Relaxed structures from a DFT study of a Si vacancy near the interface of Al2O3 on 4H-SiC(0001)

They can include metastable forms and reference structures, such as a clean host or a free molecule. Learned potentials proposed many of the starting structures, and made any amorphous part.

A periodic cell (Al50C75H4O81Si74, charge +2), relaxed in r2SCAN:
284
Lattice="11.0974 0 0 -0.4268 11.0892 0 0.2194 0.2714 24.2736" pbc="T T T"
C 8.162 0.786 0.122
C 10.31 3.069 0.225
C 7.299 3.735 0.213
C 4.266 4.425 0.175
C 6.468 6.644 0.222
C 0.425 8.199 0.205
C 5.569 9.617 0.178
C 0.043 0.081 0.293
C 5.158 1.504 0.315
C 3.412 7.499 0.281
C 8.663 8.905 0.254
C 2.573 10.464 0.293
C 2.199 2.324 0.376
C 1.276 5.224 0.379
C 9.445 5.969 0.428
Si 6.469 0.253 0.797
Si 8.59 2.509 0.789
Si 5.593 3.258 0.837
Si 4.723 6.175 0.759
Si 6.876 8.389 0.781
Si 0.443 1.83 0.882
Si 7.715 5.438 0.897
Si 1.686 7.004 0.865
Si 3.907 9.194 0.899
Si 0.857 9.887 0.885
Si 8.984 10.673 0.85
Si 3.476 1.061 0.983
Si 2.622 4.043 0.999
Si 9.899 7.69 0.982
Si 10.688 4.729 1.052
C 6.452 0.284 2.727
C 8.582 2.51 2.731
C 4.718 6.212 2.706
C 6.889 8.428 2.711
C 3.457 1.048 2.831
C 0.475 1.793 2.784
C 5.587 3.255 2.752
C 2.601 4.012 2.849
C 7.716 5.461 2.79
C 1.73 6.956 2.778
C 9.863 7.699 2.843
C 3.872 9.191 2.778
C 0.895 9.916 2.783
C 9.006 10.659 2.757
C 10.7 4.73 2.887
Si 5.168 7.934 3.346
Si 1.741 0.549 3.419
Si 9.853 1.293 3.393
Si 6.876 2.014 3.362
Si 3.898 2.779 3.432
Si 8.979 4.223 3.428
Si 6.002 4.983 3.38
Si 3.028 5.747 3.408
Si 8.142 7.194 3.399
Si 2.166 8.68 3.405
Si 10.279 9.433 3.417
Si 7.3 10.151 3.369
Si 4.327 10.898 3.405
Si 0.893 3.501 3.459
Si 0.039 6.468 3.457
C 1.749 0.549 5.32
C 9.856 1.294 5.305
C 6.866 2.011 5.289
C 3.889 2.768 5.323
C 0.895 3.5 5.343
C 8.989 4.235 5.323
C 6.006 4.982 5.287
C 3.024 5.73 5.31
C 0.033 6.463 5.34
C 8.138 7.203 5.303
C 5.157 7.934 5.267
C 2.164 8.676 5.307
C 10.276 9.436 5.316
C 7.294 10.149 5.284
C 4.309 10.892 5.303
Si 6.44 0.28 5.904
Si 3.463 1.042 5.927
Si 0.468 1.776 5.942
Si 8.566 2.513 5.926
Si 5.6 3.258 5.915
Si 2.604 4 5.935
Si 10.701 4.732 5.944
Si 7.713 5.477 5.914
Si 4.733 6.212 5.908
Si 1.74 6.951 5.936
Si 9.845 7.705 5.924
Si 6.854 8.431 5.903
Si 3.877 9.162 5.898
Si 0.889 9.913 5.929
Si 8.991 10.664 5.923
C 6.425 0.26 7.821
C 3.478 1.043 7.834
C 0.476 1.771 7.84
C 8.558 2.517 7.827
C 5.611 3.259 7.817
C 2.606 3.992 7.832
C 10.701 4.731 7.838
C 7.725 5.488 7.806
C 4.732 6.205 7.806
C 1.732 6.938 7.828
C 9.841 7.714 7.812
C 6.846 8.425 7.818
C 3.851 9.151 7.809
C 0.886 9.907 7.824
C 8.976 10.673 7.835
Si 8.093 0.803 8.444
Si 5.208 1.529 8.426
Si 10.275 2.996 8.443
Si 4.317 4.479 8.434
Si 9.427 5.991 8.443
Si 6.437 6.693 8.431
Si 3.437 7.416 8.426
Si 0.455 8.178 8.446
Si 8.553 8.941 8.428
Si 5.546 9.619 8.444
Si 2.588 10.412 8.432
Si 2.194 2.267 8.457
Si 7.309 3.786 8.45
Si 1.317 5.212 8.46
Si 10.701 11.134 8.451
C 5.342 1.49 10.338
C 10.272 2.976 10.336
C 4.327 4.461 10.342
C 9.447 6.02 10.323
C 6.43 6.693 10.323
C 3.452 7.418 10.326
C 0.463 8.168 10.346
C 8.515 8.971 10.313
C 2.634 10.417 10.337
C 10.68 11.116 10.348
C 7.928 0.825 10.372
C 2.246 2.248 10.383
C 7.33 3.837 10.378
C 1.331 5.195 10.375
Si 3.929 9.145 10.811
Si 0.489 1.749 10.925
Si 8.549 2.558 10.929
Si 5.656 3.309 10.95
C 6.512 0.768 10.986
Si 3.563 1.03 10.968
Si 2.625 3.985 10.969
Si 10.686 4.738 10.95
Si 7.788 5.565 11.046
Si 4.74 6.198 10.954
Si 1.733 6.922 10.968
Si 9.841 7.735 10.978
Si 6.906 8.337 10.986
Si 0.896 9.87 10.973
Si 8.906 10.686 10.952
O 6.366 0.304 12.163
H 0.52 1.72 12.399
H 4.716 6.189 12.444
O 4.167 9.326 12.391
O 10.58 4.714 12.534
O 3.756 1.102 12.639
O 8.439 2.487 12.58
O 5.637 3.2 12.612
O 1.805 6.882 12.628
O 9.703 7.942 12.623
O 6.863 8.34 12.568
O 0.9 9.651 12.612
O 9.014 10.763 12.572
O 2.792 3.997 12.652
O 7.948 5.787 12.662
Al 4.303 10.769 13.385
Al 4.025 2.896 13.603
Al 8.064 7.469 13.576
Al 9.435 4.158 13.727
Al 10.099 9.463 13.729
Al 9.57 1.089 13.756
Al 6.955 2.509 13.834
Al 1.815 8.373 13.772
Al 2.566 5.384 13.973
O 10.358 2.648 14.147
O 10.511 11.148 14.37
O 2.735 10.021 14.452
O 7.937 1.073 14.568
O 5.217 1.979 14.632
O 7.805 3.857 14.615
O 8.614 8.97 14.618
O 2.821 7.052 14.739
O 2.104 1.704 14.793
O 3.96 4.391 14.753
O 0.359 8.708 14.805
Al 1.138 11.076 14.823
O 1.277 4.55 14.983
O 5.208 10.438 14.977
Al 0.75 2.802 15.069
O 9.803 5.307 15.068
O 7.609 6.852 15.24
Al 6.689 11.189 15.747
Al 7.97 5.198 15.779
Al 0.163 5.509 16.025
Al 3.86 9.59 15.96
Al 4.765 1.436 16.249
Al 8.124 8.408 16.243
Al 4.473 4.428 16.45
Al 2.849 7.175 16.507
O 11.004 2.389 16.626
O 0.625 10.711 16.564
O 0.994 6.903 16.677
Al 0.359 8.621 16.654
O 6.268 4.391 16.76
O 4.553 8.007 16.778
O 2.328 8.905 16.771
O 6.423 1.391 16.874
O 7.339 10.03 16.887
O 3.509 11.114 16.876
O 4.068 2.803 17.146
O 9.684 8.473 17.152
O 8.928 5.093 17.334
O 3.276 5.553 17.282
Al 0.278 0.955 17.581
Al 6.878 2.949 17.713
O 0.378 4.698 17.654
O 7.288 7.447 17.711
Al 10.073 3.57 17.763
Al 1.986 10.466 17.775
O 8.564 2.63 18.079
Al 5.623 7.782 18.201
O 1.915 1.101 18.332
Al 1.9 5.186 18.441
Al 8.657 6.509 18.379
O 9.693 11.207 18.534
Al 3.306 2.148 18.61
O 0.586 9.074 18.577
Al 7.107 10.319 18.681
O 5.539 9.479 18.881
Al 9.902 9.116 18.993
O 10.681 2.578 19.209
O 2.396 3.573 19.227
O 2.724 9.982 19.27
Al 9.171 1.446 19.395
O 6.17 3.465 19.355
O 9.833 7.268 19.436
O 7.383 0.825 19.529
O 4.624 1.18 19.451
O 5.349 6.467 19.508
O 8.177 9.311 19.603
O 1.699 6.458 19.687
Al 4.311 10.459 19.682
O 8.134 5.528 19.767
Al 1.784 8.445 19.817
Al 6.475 5.129 19.946
Al 1.024 2.852 20.135
Al 5.925 2.051 20.457
O 3.376 8.153 20.612
Al 9.437 6.303 20.934
O 10.198 9.711 20.931
O 1.532 1.364 21.028
Al 4.416 6.904 21.061
O 9.626 1.167 21.194
O 0.664 4.199 21.183
Al 1.504 5.829 21.438
Al 8.509 9.193 21.404
O 4.501 10.343 21.442
Al 11.165 0.263 21.487
O 1.36 9.136 21.499
O 4.419 2.553 21.59
O 3.417 5.476 21.6
O 11.03 6.862 21.741
O 8.277 7.407 21.717
O 7.208 2.343 21.787
O 6.44 5.151 21.781
O 5.72 7.89 21.855
O 9.246 4.702 22.019
O 7.263 10.372 21.959
Al 2.988 1.436 22.132
Al 3.016 9.336 22.055
Al 8.266 0.95 22.378
Al 7.654 3.963 22.518
Al -0.002 8.538 22.525
Al 5.751 9.61 22.484
Al 3.935 4.067 22.611
Al 6.877 6.792 22.567
Al 10.836 4.205 22.738
O 2.751 10.959 23.046
O 0.391 0.364 23.142
O 3.497 8.031 23.126
O 9.367 9.166 23.112
O 2.602 2.816 23.174
O 1.223 5.253 23.223
H 5.352 1.767 23.494
H 9.718 6.288 23.614

A periodic cell (Al50C75H4O81Si74, charge +3, net moment 1 μB), relaxed in r2SCAN:
284
Lattice="11.0974 0 0 -0.4268 11.0892 0 0.2194 0.2714 24.2736" pbc="T T T"
C 8.182 0.779 0.114
C 10.323 3.059 0.212
C 7.312 3.728 0.201
C 4.278 4.427 0.163
C 6.477 6.639 0.214
C 0.428 8.184 0.202
C 8.675 8.893 0.245
C 5.577 9.615 0.169
C 0.058 0.082 0.259
C 5.176 1.504 0.299
C 3.414 7.506 0.26
C 2.568 10.475 0.263
C 2.213 2.328 0.355
C 1.281 5.212 0.353
C 9.457 5.955 0.417
Si 6.488 0.246 0.795
Si 8.608 2.501 0.783
Si 5.612 3.255 0.832
Si 4.742 6.169 0.761
Si 6.888 8.376 0.78
Si 0.465 1.828 0.88
Si 7.728 5.427 0.892
Si 1.702 6.989 0.867
Si 3.927 9.187 0.9
Si 0.875 9.858 0.885
Si 8.996 10.652 0.851
Si 3.499 1.06 0.974
Si 2.648 4.038 0.997
Si 10.702 4.712 1.048
Si 9.91 7.668 0.984
C 6.476 0.282 2.711
C 8.609 2.507 2.715
C 5.607 3.256 2.737
C 4.738 6.211 2.697
C 6.912 8.422 2.699
C 9.037 10.652 2.742
C 3.479 1.044 2.815
C 0.501 1.788 2.771
C 2.623 4.01 2.84
C 7.737 5.455 2.778
C 1.755 6.947 2.77
C 9.888 7.687 2.835
C 3.892 9.187 2.766
C 0.919 9.909 2.765
C 10.726 4.723 2.877
Si 6.903 2.016 3.347
Si 5.196 7.929 3.349
Si 1.766 0.542 3.412
Si 9.88 1.288 3.383
Si 3.924 2.774 3.426
Si 9.005 4.219 3.423
Si 6.027 4.98 3.379
Si 3.056 5.741 3.415
Si 8.168 7.184 3.397
Si 2.194 8.67 3.406
Si 10.307 9.418 3.411
Si 7.327 10.143 3.357
Si 4.353 10.894 3.397
Si 0.919 3.494 3.458
Si 0.067 6.456 3.458
C 1.778 0.538 5.304
C 9.892 1.288 5.286
C 6.903 2.021 5.254
C 3.92 2.761 5.311
C 0.93 3.493 5.335
C 9.026 4.235 5.31
C 6.038 4.983 5.28
C 3.061 5.725 5.309
C 0.076 6.454 5.336
C 8.178 7.195 5.288
C 5.194 7.932 5.26
C 2.203 8.669 5.299
C 10.319 9.42 5.297
C 7.333 10.146 5.254
C 4.342 10.889 5.281
Si 6.481 0.292 5.856
Si 3.489 1.031 5.913
Si 0.502 1.768 5.937
Si 8.604 2.514 5.905
Si 5.634 3.257 5.901
Si 2.64 3.994 5.936
Si 10.739 4.726 5.946
Si 7.748 5.475 5.914
Si 4.769 6.214 5.917
Si 1.783 6.947 5.945
Si 9.886 7.694 5.921
Si 6.9 8.426 5.892
Si 3.915 9.161 5.903
Si 0.927 9.902 5.928
Si 9.036 10.649 5.897
C 6.481 0.289 7.737
C 3.503 1.026 7.809
C 0.518 1.763 7.832
C 8.607 2.517 7.798
C 5.647 3.255 7.799
C 2.65 3.984 7.828
C 10.748 4.722 7.836
C 7.764 5.485 7.802
C 4.778 6.21 7.813
C 1.791 6.939 7.837
C 9.893 7.697 7.802
C 6.903 8.43 7.783
C 3.918 9.164 7.807
C 0.934 9.893 7.82
C 9.038 10.649 7.787
Si 8.164 0.784 8.353
Si 5.231 1.514 8.363
Si 10.316 2.986 8.44
Si 7.349 3.776 8.436
Si 4.363 4.478 8.433
Si 9.47 5.98 8.443
Si 6.486 6.71 8.438
Si 8.607 8.923 8.42
Si 5.637 9.673 8.373
Si 2.635 10.395 8.443
Si 10.748 11.121 8.436
Si 2.237 2.257 8.452
Si 1.366 5.208 8.46
Si 3.501 7.439 8.45
Si 0.5 8.164 8.453
C 8.022 0.76 10.249
C 5.348 1.432 10.271
C 10.289 2.941 10.339
C 4.387 4.436 10.338
C 9.491 5.999 10.32
C 6.489 6.748 10.331
C 8.605 8.93 10.303
C 5.661 9.78 10.285
C 10.717 11.106 10.333
C 2.296 2.236 10.385
C 7.366 3.822 10.361
C 1.379 5.182 10.371
C 3.523 7.455 10.364
C 0.507 8.147 10.355
C 2.623 10.398 10.362
O 6.491 0.323 10.69
Si 0.523 1.731 10.927
Si 8.533 2.498 10.911
Si 5.716 3.242 10.924
Si 10.719 4.719 10.948
Si 8.966 10.635 10.906
Si 3.589 0.982 10.97
Si 2.678 3.977 10.961
Si 7.821 5.572 11.033
Si 4.814 6.207 10.956
Si 1.785 6.916 10.973
Si 9.881 7.718 10.981
Si 6.924 8.474 10.995
Si 3.934 9.21 10.953
Si 0.908 9.854 10.979
H 0.558 1.691 12.402
H 4.785 6.165 12.446
O 10.629 4.705 12.534
O 8.986 10.752 12.532
O 3.839 1.051 12.644
O 8.371 2.38 12.553
O 5.676 3.176 12.595
O 2.827 4.008 12.649
O 1.807 6.85 12.642
O 9.716 7.925 12.633
O 6.895 8.335 12.586
O 3.955 9.296 12.578
O 0.89 9.647 12.624
O 8.015 5.725 12.669
Al 4.109 3.036 13.601
Al 8.061 7.448 13.574
Al 3.911 10.69 13.601
Al 9.492 1.101 13.712
Al 9.414 4.242 13.703
Al 10.037 9.46 13.729
Al 1.755 8.367 13.782
Al 6.945 2.525 13.853
Al 2.517 5.426 13.961
O 10.283 2.668 14.112
O 10.391 11.145 14.395
O 7.842 1.033 14.531
O 7.801 3.862 14.614
O 8.579 8.951 14.626
O 2.569 10.046 14.612
O 5.194 2.086 14.68
O 1.988 1.657 14.841
O 3.954 4.482 14.751
O 2.752 7.089 14.769
O 0.303 8.733 14.83
Al 0.981 11.067 14.91
Al 0.673 2.802 15.049
O 1.248 4.549 14.979
O 9.78 5.349 15.066
O 5.041 10.524 15.062
O 7.563 6.842 15.238
Al 7.933 5.199 15.786
Al 6.617 11.194 15.759
Al 0.138 5.506 16.029
Al 3.779 9.611 16.117
Al 8.072 8.397 16.239
Al 4.718 1.435 16.253
Al 4.447 4.446 16.453
Al 2.792 7.182 16.534
O 10.912 2.402 16.611
O 0.517 10.705 16.636
O 0.942 6.908 16.698
Al 0.295 8.619 16.678
O 6.245 4.401 16.763
O 4.498 8.024 16.815
O 6.379 1.391 16.894
O 2.266 8.907 16.873
O 7.276 10.022 16.881
O 3.426 11.156 16.982
O 4.032 2.819 17.141
O 9.625 8.453 17.178
O 8.904 5.1 17.333
O 3.242 5.563 17.29
Al 0.186 0.996 17.611
Al 6.835 2.957 17.715
O 0.351 4.689 17.66
O 7.246 7.444 17.713
Al 10.024 3.583 17.762
Al 1.872 10.481 17.858
O 8.516 2.647 18.11
Al 5.591 7.786 18.215
O 1.828 1.134 18.369
Al 1.873 5.177 18.441
Al 8.638 6.527 18.371
O 9.606 11.207 18.545
Al 3.269 2.142 18.589
O 0.532 9.087 18.615
Al 7.073 10.324 18.683
O 5.494 9.493 18.882
Al 9.85 9.119 19.006
O 10.654 2.557 19.192
O 2.381 3.575 19.228
O 2.653 10.02 19.345
Al 9.12 1.457 19.411
O 6.138 3.468 19.358
O 9.808 7.273 19.45
O 4.582 1.193 19.465
O 5.327 6.464 19.51
O 7.337 0.825 19.554
O 8.125 9.299 19.614
O 1.672 6.454 19.687
Al 4.267 10.477 19.68
O 8.114 5.534 19.762
Al 1.744 8.433 19.827
Al 6.456 5.128 19.938
Al 1.009 2.83 20.109
Al 5.912 2.045 20.448
O 3.352 8.148 20.599
Al 9.415 6.292 20.928
O 10.169 9.714 20.925
O 1.517 1.359 21.036
Al 4.398 6.902 21.049
O 9.617 1.172 21.204
O 0.657 4.177 21.174
Al 1.495 5.809 21.421
Al 8.489 9.184 21.404
O 4.482 10.343 21.444
Al 11.153 0.257 21.471
O 1.333 9.112 21.518
O 4.422 2.554 21.599
O 3.406 5.476 21.597
O 11.015 6.833 21.749
O 8.269 7.401 21.729
O 7.197 2.338 21.788
O 6.424 5.143 21.779
O 5.704 7.884 21.851
O 9.236 4.689 22.008
Al 3.001 9.33 22.031
O 7.255 10.367 21.969
Al 2.988 1.444 22.11
Al 8.252 0.947 22.373
Al 7.646 3.956 22.505
Al -0.018 8.504 22.526
Al 5.738 9.604 22.472
Al 3.947 4.071 22.596
Al 6.861 6.784 22.558
Al 10.827 4.192 22.719
O 2.728 10.96 23.042
O 0.394 0.366 23.136
O 3.494 8.039 23.12
O 9.372 9.158 23.11
O 2.604 2.82 23.168
O 1.226 5.241 23.216
H 5.369 1.77 23.479
H 9.73 6.275 23.603

A periodic cell (Al50C75H4O81Si74, charge +3, net moment 1 μB), relaxed in r2SCAN:
284
Lattice="11.0974 0 0 -0.4268 11.0892 0 0.2194 0.2714 24.2736" pbc="T T T"
C 8.181 0.779 0.118
C 10.321 3.059 0.218
C 7.31 3.728 0.21
C 4.278 4.427 0.173
C 6.477 6.64 0.22
C 0.424 8.185 0.201
C 8.672 8.894 0.249
C 5.577 9.617 0.176
C 0.057 0.082 0.26
C 5.176 1.504 0.311
C 3.414 7.51 0.272
C 2.568 10.476 0.269
C 2.214 2.327 0.362
C 1.279 5.213 0.357
C 9.452 5.956 0.425
Si 6.488 0.246 0.805
Si 8.604 2.5 0.79
Si 5.611 3.254 0.844
Si 4.742 6.17 0.77
Si 6.885 8.377 0.79
Si 0.464 1.827 0.883
Si 7.724 5.427 0.903
Si 1.698 6.991 0.87
Si 3.928 9.191 0.913
Si 0.872 9.856 0.887
Si 8.993 10.651 0.856
Si 3.499 1.059 0.987
Si 2.646 4.038 1.002
Si 9.905 7.669 0.986
Si 10.697 4.712 1.052
C 6.473 0.281 2.728
C 8.6 2.505 2.727
C 4.733 6.209 2.709
C 6.904 8.423 2.714
C 3.478 1.04 2.83
C 0.495 1.785 2.776
C 5.602 3.251 2.753
C 2.618 4.008 2.847
C 7.728 5.454 2.793
C 1.747 6.947 2.774
C 9.876 7.687 2.841
C 3.89 9.19 2.782
C 0.912 9.907 2.771
C 9.027 10.651 2.751
C 10.716 4.722 2.883
Si 1.761 0.54 3.417
Si 9.872 1.287 3.389
Si 6.896 2.011 3.368
Si 3.916 2.771 3.439
Si 8.995 4.217 3.434
Si 6.017 4.974 3.395
Si 3.048 5.74 3.42
Si 8.155 7.185 3.41
Si 5.188 7.927 3.365
Si 2.189 8.67 3.411
Si 10.297 9.419 3.417
Si 7.319 10.143 3.376
Si 4.354 10.895 3.422
Si 0.912 3.494 3.459
Si 0.057 6.458 3.46
C 1.771 0.535 5.31
C 9.88 1.287 5.294
C 6.893 2.013 5.285
C 3.907 2.755 5.324
C 0.918 3.494 5.336
C 9.01 4.232 5.325
C 6.02 4.97 5.301
C 3.047 5.724 5.313
C 0.059 6.457 5.337
C 8.154 7.195 5.307
C 5.179 7.927 5.278
C 2.196 8.669 5.304
C 10.304 9.421 5.306
C 7.321 10.144 5.284
C 4.348 10.889 5.32
Si 6.49 0.292 5.921
Si 3.482 1.027 5.933
Si 0.493 1.768 5.93
Si 8.592 2.507 5.922
Si 5.615 3.24 5.932
Si 2.627 3.994 5.939
Si 10.726 4.728 5.943
Si 7.727 5.47 5.928
Si 4.753 6.206 5.931
Si 1.768 6.947 5.943
Si 9.866 7.693 5.925
Si 6.875 8.427 5.923
Si 3.905 9.159 5.925
Si 0.916 9.898 5.925
Si 9.022 10.653 5.909
C 6.508 0.29 7.84
C 3.489 1.016 7.828
C 0.503 1.765 7.819
C 8.601 2.524 7.828
C 5.618 3.224 7.841
C 2.631 3.985 7.828
C 10.73 4.732 7.83
C 7.732 5.478 7.816
C 4.756 6.198 7.828
C 1.767 6.938 7.83
C 9.862 7.697 7.806
C 6.861 8.436 7.827
C 3.9 9.161 7.829
C 0.92 9.883 7.811
C 9.038 10.648 7.81
Si 5.209 1.476 8.448
Si 2.217 2.259 8.442
Si 10.318 3.002 8.43
Si 7.314 3.769 8.449
Si 9.44 5.977 8.44
Si 0.474 8.159 8.446
Si 8.573 8.921 8.423
Si -0.34 11.121 8.418
Si 8.218 0.802 8.461
Si 4.34 4.465 8.454
Si 1.346 5.211 8.457
Si 6.456 6.705 8.466
Si 3.474 7.426 8.453
Si 5.594 9.682 8.463
Si 2.609 10.385 8.451
C 10.3 2.975 10.323
C 9.444 6.001 10.315
C 0.464 8.139 10.343
C 8.529 8.972 10.3
C 10.747 11.119 10.305
C 5.264 1.333 10.364
C 2.228 2.258 10.355
C 7.31 3.765 10.36
C 4.355 4.414 10.354
C 1.341 5.182 10.362
C 6.452 6.739 10.362
C 3.462 7.403 10.355
C 5.53 9.815 10.399
C 2.572 10.381 10.366
Si 9.031 10.669 10.822
Si 0.504 1.752 10.919
Si 8.584 2.528 10.857
Si 10.7 4.742 10.945
Si 3.437 1 10.988
Si 5.641 3.174 10.971
Si 2.636 3.981 10.964
Si 7.782 5.558 11.046
Si 4.771 6.175 10.97
Si 1.741 6.893 10.977
Si 9.839 7.728 10.962
Si 6.84 8.486 11.044
Si 3.808 9.115 10.979
Si 0.88 9.84 10.968
C 5.424 11.185 11.028
O 5.551 11.222 12.313
H 0.538 1.701 12.389
O 8.315 2.291 12.45
O 8.843 10.912 12.383
O 10.597 4.711 12.527
H 4.731 6.153 12.459
O 3.597 1.097 12.648
O 5.591 3.141 12.626
O 2.756 3.987 12.64
O 1.815 6.839 12.636
O 9.71 7.918 12.608
O 6.872 8.319 12.629
O 3.689 9.177 12.622
O 0.855 9.628 12.607
O 8.01 5.715 12.673
Al 4.126 10.743 13.501
Al 3.937 2.862 13.614
Al 8.072 7.448 13.582
Al 9.488 1.071 13.675
Al 9.388 4.251 13.7
Al 1.984 8.436 13.701
Al 6.898 2.452 13.796
Al 10.209 9.337 13.761
Al 2.534 5.411 13.946
O 10.253 2.656 14.07
O 10.444 11.096 14.263
O 7.873 1.034 14.539
O 5.122 1.916 14.631
O 7.768 3.826 14.552
O 8.682 8.92 14.614
O 2.663 10.149 14.586
O 3.911 4.375 14.741
O 2.86 7.073 14.738
O 1.998 1.74 14.779
O 0.454 8.68 14.803
Al 1.057 11.115 14.838
O 1.225 4.57 14.949
Al 0.645 2.835 15.011
O 9.761 5.329 15.071
O 5.14 10.412 15.056
O 7.573 6.838 15.237
Al 6.651 11.165 15.745
Al 7.891 5.164 15.764
Al 0.139 5.52 16.01
Al 3.823 9.611 16.064
Al 8.125 8.39 16.232
Al 4.741 1.409 16.269
Al 4.44 4.414 16.425
Al 2.848 7.171 16.503
O 10.923 2.394 16.583
Al 0.373 8.604 16.642
O 0.568 10.728 16.569
O 6.249 4.375 16.721
O 1 6.884 16.693
O 4.527 8.011 16.82
O 2.303 8.903 16.827
O 6.406 1.379 16.874
O 7.338 10.015 16.877
O 3.48 11.129 16.987
O 4.059 2.797 17.145
O 9.69 8.452 17.142
O 8.871 5.063 17.319
O 3.263 5.543 17.27
Al 0.222 0.982 17.573
O 0.336 4.695 17.639
Al 6.854 2.943 17.697
Al 10.027 3.569 17.741
O 7.285 7.442 17.713
Al 1.916 10.472 17.82
O 8.532 2.619 18.088
Al 5.623 7.782 18.206
O 1.856 1.12 18.348
Al 1.869 5.189 18.407
Al 8.646 6.486 18.365
O 9.654 11.204 18.531
Al 3.28 2.142 18.593
O 0.567 9.087 18.588
Al 7.103 10.317 18.672
O 5.529 9.485 18.885
Al 9.882 9.098 18.969
O 10.662 2.567 19.185
O 2.378 3.577 19.207
O 6.16 3.462 19.344
O 2.685 10.003 19.318
Al 9.149 1.445 19.394
O 9.822 7.255 19.425
O 7.361 0.816 19.547
O 4.598 1.191 19.468
O 5.355 6.458 19.507
O 8.168 9.304 19.601
O 1.685 6.452 19.675
Al 4.292 10.471 19.668
O 8.134 5.512 19.768
Al 1.771 8.435 19.814
Al 6.474 5.116 19.941
Al 1.014 2.838 20.103
Al 5.93 2.042 20.441
O 3.366 8.138 20.607
Al 9.43 6.29 20.922
O 10.194 9.695 20.942
O 1.53 1.362 21.031
Al 4.417 6.892 21.037
O 9.631 1.159 21.196
O 0.667 4.177 21.178
Al 1.505 5.811 21.412
Al 8.502 9.183 21.393
O 4.491 10.339 21.44
Al 11.17 0.251 21.466
O 1.353 9.117 21.51
O 4.432 2.557 21.6
O 3.417 5.475 21.598
O 11.026 6.837 21.74
O 8.277 7.398 21.716
O 7.21 2.335 21.787
O 6.435 5.14 21.782
O 5.711 7.879 21.856
O 9.245 4.69 22.018
Al 3.016 9.326 22.031
O 7.262 10.361 21.964
Al 3.002 1.443 22.109
Al 8.264 0.941 22.367
Al 7.655 3.954 22.51
Al -0.015 8.518 22.508
Al 5.745 9.602 22.474
Al 3.954 4.07 22.6
Al 6.873 6.783 22.559
Al 10.836 4.192 22.722
O 2.74 10.959 23.049
O 0.395 0.364 23.137
O 3.504 8.048 23.135
O 9.365 9.155 23.115
O 2.614 2.813 23.176
O 1.23 5.242 23.219
H 5.37 1.769 23.491
H 9.72 6.274 23.61
